DFT results

Formula, Space group, Case, Theory, Remark, Result
amorphous HfO2, -, "reaction Hf-O + HBr → Hf-Br + H-O of one molecule with one Hf-O bond, at one 2.12 Å bond picked as typical, with the attacked Hf bonded to 6 O, and the leaving O to 4 Hf at angles of 89°, 102° and 137° to the bond", r²SCAN+rVV10, a learned potential made the glass; other bonds change too; the molecule falls apart with no barrier, zero-point correction to the reaction energy (from the free gas and the empty glass) 0.17 eV
polar orthorhombic (Pca21) ZrO2 with Ce on 12.5% of the cation sites, -, "stress-free, one quasi-random Zr28Ce4O64 cell", LDA, not checked against measurements, Hill bulk modulus 224 GPa; Hill shear modulus 100 GPa
gas-phase dissociation InCl2(NMe2)⁻ → InCl(NMe2) + Cl⁻, -, -, ωB97M-V//ωB97X-D3(BJ), not checked against measurements, dissociation energy at 0 K 1.97 eV
"InGaZnO4 (amorphous, bare surface)", -, "Cl atom (bonded to Ta, and to Zn of the surface) of intact adsorbed TaCl5, coverage 0.86 per nm²", PBEsol ΔSCF on r²SCAN+rVV10 geometries, "its lab check passed, but had no case like this; one small patch, and a learned potential made the glass; partly dissociated, with a bond stretched by over 18%; a bond of the surface opens", "core-level Cl 2p3/2 binding energy (from the vacuum level of the adsorbate-free surface, calibrated to one measured line) 204.95 eV"
adsorbate-free Rh(111), -, "S atom (in OS; bonded to O, and to 3 Rh of the surface) of reacted SOCl2 (split into OS (on Rh) and 2 × Cl (on Rh)), coverage 1.01 per nm²", PBEsol ΔSCF on r²SCAN+rVV10 geometries, other products may be lower, "core-level S 2p3/2 binding energy (from the Fermi level, calibrated to one measured line) 163.98 eV"
hydroxyl-terminated α-Al2O3(0001) (15.3 μ-OH/nm²), -, "band of the antisymmetric C-H stretch of CH3 bonded to Si (4 modes per cell) at the reacting site after the step O-H* + SiMe2(NMe2)2 → O-SiMe2(NMe2)* + HNMe2, 1.4 nm² cell", PBEsol, not checked against measurements; the product may have lower forms, "infrared intensity (per cell, field normal to the surface) 19 km/mol"
amorphous SiO2 with 4.1×10¹⁴ OH/cm², -, "reaction Mo(CO)6 → Mo(CO)5* + CO at a full inhibitor layer of 1,2,4-triazole (bound by triazole + OH* → C2H2N3* + H2O; 3.4 per nm²), 1.45 nm² cell", r²SCAN+rVV10, not checked against measurements; one patch of a glass that a learned potential made; the slab has a lower form, "transition-state energy (relative to the separated reactants) 1.19 eV; activation barrier (from the adsorbed state) 1.80 eV; shift of the transition-state energy by the inhibitor (inhibited less uninhibited surface, each at its best site) 0.81 eV; reaction energy (from the separated reactants to the adsorbed products) 0.97 eV; reaction energy (from the separated reactants to the separated products) 1.13 eV"
aluminum nitride, -, "Al-site vacancy paired with a H interstitial defect, in its lowest form at each charge", HSE06, not checked against measurements, "relaxation volume (charge -1, Fermi level at the valence band top) 3.2 Å³; relaxation volume (charge -1, Fermi level at the conduction band bottom) -3.8 Å³; slope of the formation energy with tensile biaxial strain in the (001) plane (charge -1, Fermi level at the valence band top) -205 meV/%; slope of the formation energy with tensile strain under uniaxial stress along [100] (charge -1, Fermi level at the valence band top, minimum over orientations) -84 meV/%; slope of the formation energy with tensile strain under uniaxial stress along [100] (charge -1, Fermi level at the valence band top, maximum over orientations) -67 meV/%"
one He atom on free-standing graphene with a ten-atom hole (two fused rings) whose 8 rim atoms each carry one H, -, at the transition state for passing through, r²SCAN+rVV10, -, harmonic wavenumber of the guest with the sheet held still (highest mode) 261 cm-1; harmonic wavenumber of the guest with the sheet held still (2nd highest mode) 107 cm-1; imaginary wavenumber along the path with the sheet held still 108 cm-1
gas-phase dissociation c-C4F8O⁺ → C4F7O (SMILES F[C]1OC(F)(F)C(F)(F)C1(F)F) + F⁺, -, parent molecule: octafluorotetrahydrofuran, ωB97M-V//ωB97X-D3(BJ), not checked against measurements, dissociation energy at 0 K 10.86 eV
D8m pentamolybdenum trisilicide, -, -, r²SCAN+SOC, not checked against measurements, Fermi surface area summed over both spins 18.9 Å⁻²; mean Fermi velocity 3.77 ×10⁵ m/s; density of states at the Fermi level 0.488 states/(eV atom)
"SiMe4 adsorbed on Si(100)-(2×1), with one H on each dimer atom", -, "coverage 0.85 per nm², intact", ωB97M-V//r²SCAN+rVV10, not checked against measurements, adsorption energy (negative if bound) -0.36 eV
monoclinic zirconia, -, "P on the O site, on the 4e site with 3 Zr + 1 O neighbours at a mean 2.21 Å", r²SCAN with HSE06 band edges, such peaks were too low in GaN; this method missed its lab check on levels, emission peak if radiative (hole capture at charge -1) 2.26 eV
HfO2 in the monoclinic P21/c phase with cation-site fractions of 12.5% Al and 6.25% Ge and a compensating O-site vacancy fraction of 3.12%, -, "stress-free, one quasi-random Hf26Al4Ge2O62 cell", HSE06 on r²SCAN+rVV10 geometries, not checked against measurements; the polar phase is strongly distorted, highest filled level relative to the polar Pca21 phase's (aligned at the anions) 0.14 eV; lowest empty level relative to the polar Pca21 phase's (aligned at the anions) -0.14 eV
the reaction CHCHCH(O)CHCCC* → CCHCH(O)CHCCC* + H* on Ru(10-11), -, -, r²SCAN+rVV10//rev-vdW-DF2, the same calculation in rev-vdW-DF2 missed its lab check, activation barrier from the adsorbed reactant 0.23 eV
pair of neutral Sn atoms in vacuum, -, "lowest electronic state found, relative to the separate atoms", scalar-relativistic r²SCAN, not checked against measurements, interaction energy (2.4 Å apart) -1.990 eV
I⁺ loss from the rearranged gas-phase NiOI⁺ ion to give NiO, -, -, ωB97M-V//ωB97X-D3(BJ), "not checked against measurements; includes a large, rough spin-orbit shift; spin-contaminated; lacks the spin-orbit correction", dissociation energy at 0 K 3.75 eV
a-Si:H with 10 at.% H (H12Si108 model), -, "one HCl molecule, at one cell's lowest site, centred 2.52 Å from the nearest atom of the undisturbed glass, closest contact H to Si 2.49 Å", rev-vdW-DF2 on r²SCAN+rVV10 geometries, "not checked against measurements; a learned potential made the glass; for the intact gas, which may also react with the glass", "solution energy (from the free gas, negative if bound) -0.40 eV"
an O vacancy near the interface of amorphous SiO2 on β-Ga2O3(-201), -, "1.0 Å into the β-Ga2O3 from interface 1, total charge 0, reaction: the O vacancy + H2 → 2 H on its cations", r²SCAN+rVV10, one path at one site in one model; a lower spin state wasn't relaxed; not checked against measurements, energy of the initial state relative to the neutral site alone and H2 in the gas 2.14 eV; energy of the final state relative to the neutral site alone and H2 in the gas -1.33 eV
Ga2O3 in the amorphous phase, -, "Ga atom (with a share of the trapped electrons; neighbours O at 1.89, 1.94 and 1.95 Å; nearest metal Ga at 2.37 Å; 3.26 Å from the defect) at interstitial H (charge -1; as a hydroxyl; nearest metals Ga at 2.4 Å, Ga at 2.7 Å, Ga at 2.8 Å, Ga at 2.9 Å and Ga at 3.1 Å)", r2SCAN, "not checked against measurements; a learned potential made the glass; metals trap two of the electrons, and in HSE06 such forms are almost never as stable as charge +1; without the cell's charged background, about 0.2 eV higher per unit of positive charge; with the core hole its sign may differ", initial-state Ga 1s binding-energy shift (relative to its element's mean in the defect-free film) -0.15 eV; initial-state Ga 1s binding-energy shift (relative to the same atom without the defect) -0.10 eV
clean TiN(100) versus amorphous SiO2 with a surface OH density of 4.1 per nm², -, "initial uptake of tricarbonyl(trimethylenemethane)ruthenium after the inhibitor N,N-dimethylaniline (100 Pa; a layer with a one-molecule gap in each cell wherever it stays), precursor at 10 Pa", transition-state theory on rev-vdW-DF2//r²SCAN+rVV10 (no better than guessing on published processes), "this method missed its lab check on sticking probabilities; first steps on ideal surfaces, not a film's selectivity; one patch of a glass that a learned potential made; the limits are for a further step that takes 1 s or no time; the reference surface relaxed to a lower form; the slab has a lower form; this approach missed its lab check on selectivity", lower limit of log10 of the uptake rate on TiN(100) over that on SiO2 (150 °C) 2.6; lower limit of log10 of the uptake rate on TiN(100) over that on SiO2 (250 °C) -0.4; lower limit of log10 of the uptake rate on TiN(100) over that on SiO2 (350 °C) -2.2; upper limit of log10 of the uptake rate on TiN(100) over that on SiO2 (150 °C) 7.3; upper limit of log10 of the uptake rate on TiN(100) over that on SiO2 (250 °C) 7.9; upper limit of log10 of the uptake rate on TiN(100) over that on SiO2 (350 °C) 8.5
B1-phase Al0.83Sc0.17N with Y occupying 16.7% of cation sites, -, "stress-free, one quasi-random Al32Sc8Y8N48 cell", HSE06 on r²SCAN+rVV10 geometries, this method missed its lab check, calculated band gap (counting any defect levels) 2.3 eV
HZO, #7, "O-site vacancy paired with a Zr-site vacancy, an ordered alloy, in its lowest form at each charge", HSEsol, not checked against measurements, "relaxation volume (charge -4, Fermi level at the valence band top) 8.7 Å³; relaxation volume (charge -4, Fermi level at the conduction band bottom) -0.3 Å³; slope of the formation energy with tensile biaxial strain in the (001) plane (charge -4, Fermi level at the valence band top) -103 meV/%; slope of the formation energy with tensile strain under uniaxial stress along [100] (charge -4, Fermi level at the valence band top) 53 meV/%"
gaseous SiF4(NH3), -, name: amminetetrafluorosilicon, ωB97X-D3(BJ), -, Hirshfeld charge on the Si atom 0.55 e; least positive Hirshfeld charge on one F atom -0.24 e; most positive Hirshfeld charge on one F atom -0.21 e; Hirshfeld charge on the ammine ligand 0.32 e